DFT results

According to r2SCAN+U, Ni$_4$LiO$_8$ in No. 12 has a ΔH$_f$ of -0.97 eV per atom.

According to r²SCAN, Hf3S in Cmcm has a magnetic moment per atom of 0.00 μ_B/atom.

At the r²SCAN level, NiFe2InTe3 in C2/m shows a calculated band gap of 0.00 eV.

At the HSE06 level, Mn16TeSe15 in I-43m shows a ΔH$_f$ of -1.04 eV per atom.

According to r²SCAN, Ga$_3$ZnMgAg$_2$NaS$_8$(120) surface in No. 3 has a surface energy of 0.50 J/m^2.

At the r²SCAN level, Co$_{14}$Th$_2$B in No. 136 (elements: metals) shows a formation energy E$_f$ of the most favorable swap defect between two different elements of 1.73 eV.

According to r2SCANh, PdMgTeO$_6$ in No. 149 has a calculated direct band gap of 3.13 eV, a ρ$_{calc}$ of 5.89 g/cm^3 and an E$_{hull}$ (compound itself excluded from the hull) of -6 meV atom⁻¹.

According to r2SCANh, NbRhSn in F-43m has a calculated direct band gap of 1.64 eV, a calculated energy gap including spin-orbit interaction of 1.33 eV, a ρ$_{calc}$ of 9.00 g/cm^3 and an E$_{hull}$ (compound itself excluded from the hull) of -185 meV atom⁻¹. Experiment gives it a density of 9.06 g/cm³ (AgAsMg type, powder, X-ray density).

According to r²SCAN, Ta$_7$Li$_2$C$_6$N$_2$ in No. 164 has a ΔH$_f$ of -0.78 eV per atom.

At the r2SCAN+rVV10 level, the (102) surface of Ga4SnSb2Te in I-42m shows a surface energy of 0.67 J/m^2.

At the r2SCANh level, Sr4Ag6HgCd(AsO4)6 in P-1 shows a ΔH$_f$ of -1.55 eV per atom.

At the r²SCAN level, VLiO$_3$ in No. 62 shows a magnetic moment per atom of 0.00 μ_B/atom.

According to G0W0@r2SCAN (with r2SCAN's spin-orbit coupling added), Sc$_2$MgTe$_4$ in No. 166 has a calculated minimum direct band gap (G0W0+SOC) of 2.39 eV and a calculated direct QP gap minus fundamental QP gap (G_0W_0, SOC included) of 0.70 eV.

According to r²SCAN, SnW$_{13}$V$_3$Sb in No. 107 has a mean specific surface energy of the Wulff polyhedron of 0.66 J/m^2, a percentage area of the main crystallographic form in the equilibrium habit of 84 %, a Wulff shape flatness of 9.66, a crystal elongation from the Wulff construction of 1 and a Wulff crystal sphericity of 0.45.

According to PBEsol, Hf$_2$Sb in No. 129 has a ρ$_{calc}$ of 12.43 g/cm^3, an E$_{hull}$ (compound itself excluded from the hull) of 39 meV atom⁻¹ and a density of states at the Fermi level of 0.61 per eV per atom.

At the r²SCAN level, the (211) surface of Hf7AsO16 in P1 shows a surface energy of 1.23 J/m^2.